DFT results

Compound, Case, Functional, Remark, (+2/0) charge transition level above the a-In3GaZn2O8 VBM [eV]
an O vacancy with 2 Al in place of 2 Hf beside it near the interface of amorphous HfO2 on amorphous In3GaZn2O8, 0.1 Å into the amorphous HfO2 from interface 1, r2SCAN meta-GGA, one site in one model; a nearby site is lower; a lower state of another sort isn't counted; includes a wider rearrangement of the stack; the same calculation in HSE06 missed its lab check, 0.01